r²SCAN molecular dynamics run on HfO2 (hafnium dioxide), O knock-on, baddeleyite-type monoclinic phase with a < b < c and β = 99°, 192-atom cell, T = 0 K, one run, primary knock-on atom bonded to 3 Hf, launched with 22.6 eV at ~3° off [010] and 40° from head-on with a bonded neighbour, aimed to miss the O atom 2.5 Å ahead by 1.2 Å finished: recoil atom kinetic energy after 314.28 fs = 0.13 eV, recoil atom kinetic energy after 468.03 fs = 0.03 eV, recoil atom kinetic energy after 704.27 fs = 0.02 eV
B3LYP-D4/C-PCM run on acid hydrolysis of the Si-O bond in the silicon oxynitride cluster model Si(OH)3-OSi(NH2)3 by aqueous H3O⁺, 1 M etchant, 3 more waters treated explicitly, associative channel (remark: this method missed its lab check) finished: Gibbs free energy at 25 °C of the upper point relative to the lower point (points taken from the ωB97M-V barrier) = 107.3 kJ mol⁻¹
LC-ωPBE-D3(BJ)/SMD//B3LYP-D4 run on the aqueous cleavage of the Si-O bond of SiF3-OSi(OH)3 (a cluster model of SiO2) by HF2⁻, no further explicit waters, etchant at 1 mol/L, associative path (remark: this method missed its lab check; with so few waters the barrier may be far off) finished: largest free energy barrier at 25 °C measured from the reactants or any preceding minimum = 57.8 kJ mol⁻¹, log10(k_Eyring/s⁻¹) per bond at 25 °C with 1 mol/L etchant = 2.7
HSE06 ΔSCF on r²SCAN+rVV10 geometries run on pristine Cu2O (111) facet, C atom (in C3H7Cl2Si; bonded to 3 H and C) of reacted Si(nPr)Cl3 (split into C3H7Cl2Si (on Cu and O) and Cl (on Cu)), θ = 0.81 nm⁻² (remark: not checked against measurements; another termination may be more stable; the surface is metastable, as it has a lower form; includes a rearrangement of the slab; other products may be lower) finished: core-level C 1s binding-energy shift (relative to C bonded to 3 H and C in gaseous Si(nPr)Cl3) = -1.00 eV